Simulation summary

compound, symmetry, system, theory, remark, result
rs-GaN with 41.7 cation% Lu, -, "no applied stress, one SQS realization with cell contents Ga28Lu20N48", r²SCAN+rVV10, -, effective coordination number of Ga 4.8; mean bond length of Ga 2.101 Å; effective coordination number of Lu 5.8; mean bond length of Lu 2.299 Å; effective coordination number of N 5.0; mean bond length of N 2.171 Å
gaseous Zr(MeCp)Me(OMe), -, name: methoxo(methyl)(methylcyclopentadienyl)zirconium, binary-encounter-Bethe (BEB) theory on Hartree-Fock orbitals with an ωB97M-V threshold, not checked against measurements; Hartree-Fock's electronic state may differ from DFT's, "electron-impact ionization rate coefficient (Maxwellian electrons, kT = 2 eV) 1.8e-15 m³/s; electron-impact ionization rate coefficient (Maxwellian electrons, kT = 3 eV) 8.9e-15 m³/s; electron-impact ionization rate coefficient (Maxwellian electrons, kT = 5 eV) 4.3e-14 m³/s; electron-impact ionization rate coefficient (Maxwellian electrons, kT = 10 eV) 1.9e-13 m³/s"
"N:HfO2 (antipolar Pbca, N on 3.12% of anion sites, compensating V_O on 1.56% of O sites)", -, unstrained Hf32O61N2 supercell, r²SCAN+rVV10, -, effective coordination number of Hf 6.8; mean bond length of Hf 2.133 Å; effective coordination number of O 3.4; mean bond length of O 2.132 Å; effective coordination number of N 3.8; mean bond length of N 2.115 Å
pristine α-Al2O3(0001), -, "F atom (bonded to Mo, and to Al of the surface; one of 2 alike) of intact adsorbed MoF6, adsorption density 0.73 nm⁻²", HSE06 ΔSCF on r²SCAN+rVV10 geometries, "not checked against measurements; partly dissociated, with a bond stretched by over 18%; at best metastable, as a reacted form is lower; a bond of the surface opens", core-level F 1s binding-energy shift (relative to F bonded to Mo in gaseous MoF6) -2.20 eV
the gas-phase dissociation Nb(O)H2 → Nb(O)H + H, -, -, CCSD(T)//ωB97X-D3(BJ), not checked against measurements; some of this molecule's thresholds have a large triples correction, bond dissociation energy at 0 K 2.92 eV
GaN (gallium nitride), P6_3mc, "periodically ordered alloy containing 1 Sc_Ga per 2 Ga lattice sites, wurtzite phase, neutral P3m1 GaScN2 cell with complete (0001) layers of Sc, sheared on the (10-10) plane in the [-12-10] direction, remaining stresses relaxed to zero", r2SCAN meta-GGA, -, "shortest Ga-N distance (among the unstrained crystal's neighbours, at the highest stress) 1.94 Å; longest Ga-N distance (among the unstrained crystal's neighbours, at the highest stress) 2.09 Å; shortest Sc-N distance (among the unstrained crystal's neighbours, at the highest stress) 2.04 Å; longest Sc-N distance (among the unstrained crystal's neighbours, at the highest stress) 2.14 Å"
ordered Hf0.5Zr0.5O2, P-1, "silicon incorporated on the oxygen sublattice (Si_O), chemically ordered alloy, 2i lattice site, neighbour shell of 1 Hf, 2 Zr and 1 O with mean radius 2.20 Å", HSE06 hybrid DFT, -, "distance from the Si atom to its nearest neighbour, O (charge +6) 1.70 Å; displacement of the Si atom from the lattice site (charge +6) 1.95 Å; distance from the Si atom to its nearest neighbour, O (charge +4) 1.66 Å; displacement of the Si atom from the lattice site (charge +4) 1.37 Å; distance from the Si atom to its nearest neighbour, O (charge +2) 1.71 Å; displacement of the Si atom from the lattice site (charge +2) 1.38 Å"
bare Ru(0001), -, "reaction [C2H5O]* + Ru(EtCp)2 → EtCp* + [C2H5O]Ru(EtCp) (Ru(EtCp)2 = bis(ethylcyclopentadienyl)ruthenium) at a full inhibitor layer of ethanol (bound by EtOH → C2H5O* + ½ H2; 5.7 per nm²), 1.57 nm² cell", optB88-vdW//r²SCAN+rVV10, not checked against measurements; the separated products may be too high, reaction energy (from the separated reactants to the separated products) 2.67 eV
amorphous InGaZnO4 cooled from the melt at 270 K/ps, -, "Ga atom (bonded to 4 O; 3.78 Å from the defect) at interstitial H (charge -1; as H on metal; nearest metals Ga at 1.7 Å, In at 2.0 Å, In at 2.7 Å, Ga at 3.1 Å and Ga at 3.1 Å)", LAK on r²SCAN geometries, "such values missed their lab check; a learned potential made the glass; usually not the lowest form at this charge; the sign means little, as η is near 1", quadrupole coupling C_Q of ⁷¹Ga 12.7 MHz
"Si(100)-(2×1), with one H on each dimer atom", -, "tricarbonyl(trimethylenemethane)ruthenium adsorbed on a full inhibitor layer of butylphosphonic acid (bound by BuPO3H2 + H* → PC4H10O3* + H2; 5.1 per nm²), less one molecule per cell,, 1.18 nm² cell, gas at 10 Pa", transition-state theory on HSE06-D3(BJ)//r²SCAN+rVV10, not checked against measurements; with estimated vibrations, "log10 of the equilibrium fractional coverage by the intact molecule, ignoring reactions (250 °C) -9.3"
wet-etch step in which aqueous HF2⁻ and NH4⁺ together break the Ta-O bond of the Ta2O5 model TaO(OH)2-OTaO(OH)2, -, "route starting with metal binding of the new group, in 1 M pre-associated etchant with 3 extra explicit solvent waters", ωB97M-V/C-PCM//B3LYP-D4, "this method missed its lab check; includes the metal's uptake of water; the metal may hold too few waters; forms with a further bridge, which can be much lower, were left out", "Gibbs energy of the reactant complex relative to the separated reactants (25 °C) -66.8 kJ/mol; Gibbs energy of the first transition state relative to the separated reactants (Ta-F forms, 25 °C) -69.0 kJ/mol; Gibbs energy of the first intermediate relative to the separated reactants (with the bond whole and a new group other than water on the metal, 25 °C) -147.0 kJ/mol; Gibbs energy of the second transition state relative to the separated reactants (Ta-F forms, 25 °C) -128.9 kJ/mol; Gibbs energy of the second intermediate relative to the separated reactants (with the bond whole and a new group other than water on the metal, 25 °C) -208.8 kJ/mol; Gibbs energy of the third transition state relative to the separated reactants (3 H transfers, 25 °C) -130.7 kJ/mol"
bare anatase TiO2(101), -, "reaction Ti(Me2amd)* + H(Me2amd)(g) → Ti(Me2amd)2* + H* (on O) (Me2amd = N,N'-dimethylacetamidinate) at a top Ti atom (originally bonded to 5 O), 1.55 nm² cell", rev-vdW-DF2//r²SCAN+rVV10, not checked against measurements; a state may be metastable, reaction energy of the ligand's uptake -0.36 eV
the aqueous equilibrium [Sn(NH3)2(H2O)2]²⁺ ⇌ [Sn(NH3)2(OH)(H2O)]⁺ + H⁺, -, -, LC-ωPBE-D3(BJ)/SMD//B3LYP-D4 with no outer waters and a literature proton hydration energy, the same calculation in ωB97M-V/SMD missed its lab check; the method's mean absolute error on like measurements is 4.1 log units, pKa at 25 °C 3.0
diamond-cubic germanium, -, "lattice vacancy (Va_Ge), total magnetic moment 2 μB for q = -2 and 1 μB for q = -3", DD-r²SCAN, the spin is unsure; such values missed their lab check, "relaxation energy (charge -2, from the geometry of charge -3) 0.04 eV; Huang Rhys factor (charge -2, from the geometry of charge -3) 5.5; effective phonon energy (charge -2, along the -2/-3 configuration coordinate) 8 meV; relaxation energy (charge -3, from the geometry of charge -2) 0.06 eV; Huang Rhys factor (charge -3, from the geometry of charge -2) 5.6; effective phonon energy (charge -3, along the -2/-3 configuration coordinate) 11 meV"
SiH3OH/Mo5Si3(110) (Si-terminated), -, -, RPBE//rev-vdW-DF2, the same calculation in rev-vdW-DF2 missed its lab check on binding energies, harmonic free energy of adsorption at 10 Pa (200 °C) 0.57 eV; harmonic free energy of adsorption at 10 Pa (300 °C) 0.83 eV; harmonic free energy of adsorption at 10 Pa (400 °C) 1.08 eV
nitrided SiO2 layer on (110)-oriented Si, -, Si atom (bonded to 4 O at 1.62 to 1.66 Å; 4.8 Å into the amorphous SiO2 from the interface) in a stack, PBEsol ΔSCF on HSE06 geometries, atoms' shifts narrowly missed their lab check; one small model of the interface; the frozen core made Si's shifts 12% too large in test molecules; includes this model's interface dipole, core-level Si 2p binding-energy shift (relative to the mean line inside the Si) 3.75 eV; initial-state part of the Si 2p shift (relative to the mean line inside the Si) 1.52 eV; final-state (screening) part of the Si 2p shift (relative to the mean line inside the Si) 2.23 eV
zinc-blende indium phosphide, -, "oxygen incorporated on the phosphorus sublattice (O_P), charge +1, atom: In with 1 O at 2.34 Å and 3 P at 2.57 Å, 2.3 Å from the defect", PBEsol ΔSCF on r²SCAN geometries, "such values missed their lab check, which had only other elements; one k-point can split like atoms by about 0.3 eV", core-level In 3d binding-energy shift (relative to the perfect crystal) 0.58 eV
aqueous-phase hydrolysis of the Ge-Si linkage by water in the Ge(OH)2F-SiH3 cluster representing SiGe, -, "in neat water with 3 additional explicit waters, associative route", PBE0-D3(BJ)/SMD//B3LYP-D4, "this method missed its lab check; in ωB97M-V/SMD it lies below a neighboring minimum, so is no barrier from that side", "Gibbs energy of the second transition state relative to the separated reactants (Ge-Si breaks, 25 °C) 168.1 kJ/mol"
"amorphous WO3 slab with a surface OH density of 4.1 per nm², modeling the native oxide on tungsten", -, "reaction O-[C5H13O2Si]* + Ru(EtCp)2 → O-Ru(EtCp)* + [C5H13O2Si]EtCp (Ru(EtCp)2 = bis(ethylcyclopentadienyl)ruthenium) at a full inhibitor layer of trimethoxy(propyl)silane (bound by Si(nPr)(OMe)3 + H* → SiC5H13O2* + CH4O; 2.0 per nm²), less one molecule per cell,, 1.46 nm² slab cell, gas phase at 10 Pa", transition-state theory on optB88-vdW//r²SCAN+rVV10, "not checked against measurements; from a constrained structure, not a true saddle; one patch of a glass that a learned potential made; the final products' energy is unknown; with estimated vibrations", "log10 of the net rate per site in s⁻¹, ignoring competing reactions (150 °C) -50.3; log10 of the net rate per site in s⁻¹, ignoring competing reactions (250 °C) -39.9; log10 of the net rate per site in s⁻¹, ignoring competing reactions (350 °C) -33.7"
hydrogenated amorphous SiCN with 39 atomic percent hydrogen (simulated as Si36N22C28H54), -, "reaction Si-H + CH3OH → Si-OCH3 + H2 of one molecule with one Si-H bond, at a representative 1.5 Å Si–H bond, with the attacked Si coordinated by 1 H, 1 N and 2 C, and the leaving H by 1 Si", r²SCAN on r²SCAN+rVV10 geometries, the same calculation in r2SCAN+rVV10 missed its lab check on reaction energies; the glass is a bond-switching model, "reaction energy (from the free gas and the empty glass, with the by-product removed to the gas, negative if favourable) -0.87 eV"
Ir3Hf, Pm-3m, "grain-boundary-free, perfectly rough surfaces (p = 0), orientationally averaged", PBEsol + a Boltzmann size-effect model, not checked against measurements; its bulk resistivity comes from a calculation that missed its lab check, square-wire resistivity at 295 K (5 nm wide) 26.9 μΩ cm; square-wire resistivity at 295 K (10 nm wide) 18.9 μΩ cm; square-wire resistivity at 295 K (20 nm wide) 14.7 μΩ cm; square-wire resistivity at 295 K (50 nm wide) 12.2 μΩ cm
aqueous-phase reaction in which ClO⁻ oxidizes the Ge-Ge bond of the germanium model cluster GeH2(GeH3)-GeH3, -, "microsolvated by 3 additional waters, 1 mol/L etchant, concerted oxidation", LC-ωPBE-D3(BJ)/SMD//B3LYP-D4, this method missed its lab check, "Gibbs energy of the reactant complex relative to the separated reactants (25 °C) 28.8 kJ/mol; Gibbs energy of the transition state relative to the separated reactants (2 Ge-O bonds form, Ge-Ge breaks and O-Cl breaks, 25 °C) 161.1 kJ/mol; Gibbs energy of the product complex relative to the separated reactants (25 °C) -302.4 kJ/mol"
dangling bond of Ge3≡Ge• type near the Ge(001)/GeO2 interface, -, "0.9 Å into the Ge from interface 1, total charge -1, reaction: Ge-H + H in a bond of the channel → bare Ge + H2", HSE06 + transition-state theory with a kT/h prefactor, one path at one site in one model; the bonds that change differ from those named; not checked against measurements, log10 of the zero-point-corrected forward rate per second (at 125 °C) 7.2; log10 of the zero-point-corrected forward rate per second (at 400 °C) 9.7; log10 of the zero-point-corrected reverse rate per second (at 125 °C) -7.5; log10 of the zero-point-corrected reverse rate per second (at 400 °C) 1.1
monoclinic HfO2 (P21/c) with compensating vacancies on 3.12% of the O sites and 6.25 cat.% Sr successively filling adjacent cation planes perpendicular to the b axis of the polar phase, -, unstrained Hf30Sr2O62 supercell, DFT (PBEsol), -, mean static permittivity (at fixed strain) 18.0; lowest principal static permittivity (at fixed strain) 15.0; middle principal static permittivity (at fixed strain) 18.7; highest principal static permittivity (at fixed strain) 20.3
tetragonal (P42/nmc) ZrO2 with Ge on 6.25% of the cation sites, -, "clamped to the polar phase's (001) plane at +3% biaxial strain, in its own lowest orientation, one quasi-random Zr30Ge2O64 cell", r2SCAN meta-GGA, "not checked against measurements; the tetragonal cell is distorted, and is tetragonal only on average", shortest edge of the pseudocubic cell 5.087 Å; middle edge of the pseudocubic cell 5.205 Å; longest edge of the pseudocubic cell 5.478 Å
NH adsorbed on N/Ti-terminated TiN(100), -, in-plane cell area 1.07 nm², rev-vdW-DF2, the surface itself rearranges, work function (8.4 per nm²) 4.21 eV; mean Bader charge per adsorbate (8.4 per nm²) -0.69 e; work function (9.3 per nm²) 4.42 eV; mean Bader charge per adsorbate (9.3 per nm²) -0.69 e
the gas-phase dissociative electron attachment e⁻ + GaH(AsH3) → Ga(AsH3) + H⁻, -, -, ωB97M-V//ωB97X-D3(BJ), not checked against measurements, thermochemical threshold energy at 0 K 2.10 eV
bare (0001)-oriented β-Si3N4 surface, -, "surface N atom (bonded to 2 Si, and to Hf of the adsorbate; 0.4 Å below the adsorbate-free surface's top heavy atom; one of 3 alike) beside the adsorbed product of the step HfCl4 → HfCl3* + Cl*, adsorption density 0.67 nm⁻²", r²SCAN+rVV10, "the surface is metastable, as it has a lower form; the product may have lower forms", shortest bond length N-Si 1.70 Å; longest bond length N-Si 1.75 Å; bond length N-Hf (to the adsorbate) 2.12 Å
"Si (001) (2x1, otherwise H-covered, dimer partner of first atom: 1 C)", -, "reaction Cl* + H* → HCl(g) (recombinative desorption) at neighbouring atoms of two dimers in one row (Si-Cl and Si-H), A = 2.36 nm² per surface cell", rev-vdW-DF2//r²SCAN+rVV10, "r2SCAN+rVV10 missed its lab check on barriers; a state with two lone dangling bonds may have a lower, spin-polarized form; the saddle may be that of another motion", "activation barrier 2.93 eV; reverse barrier (from the adsorbed products) 0.06 eV; overall barrier (largest rise from any state to a later one, desorption included) 3.23 eV"
Au, Fm-3m, "free-standing 1.43 nm thick (111) film, 6 atomic layers, 300 K, current along [1-21]", PBEsol on rescaled r²SCAN geometries, not checked against measurements, ballistic conductance per width (Fermi level shifted by -0.2 eV) 15.2 G₀/nm; ballistic conductance per width (Fermi level shifted by -0.1 eV) 15.4 G₀/nm; ballistic conductance per width (Fermi level shifted by +0.1 eV) 15.9 G₀/nm; ballistic conductance per width (Fermi level shifted by +0.2 eV) 16.2 G₀/nm
C vacancy near the SiO2/4H-SiC(0001) and (000-1) interfaces, -, "6.4 Å from the SiO2/4H-SiC(0001) interface (Si face, interface 1), on the SiC side, site bonded to 4 Si", HSE06 hybrid DFT, one site in one model; this method missed its lab check, vertical level above valence band of 4H-SiC (charge +2 to +1) 2.10 eV; relaxation energy after the vertical transition (charge +2 to +1) 0.55 eV; vertical level above valence band of 4H-SiC (charge +1 to +2) 0.89 eV; relaxation energy after the vertical transition (charge +1 to +2) 0.66 eV; mass-weighted displacement ΔQ between the charge states (+2/+1) 2.1 amu^½ Å
ferroelectric lithium tantalate, -, "gadolinium incorporated on the lithium sublattice (Gd_Li), Δμ_i = 0 for all elements, relative to the elemental phases", r²SCAN with HSE06 band edges, the guest's 4f shell is frozen; not checked against measurements, formation energy with Fermi level in mid gap -3.92 eV; most stable charge with Fermi level in mid gap 2 e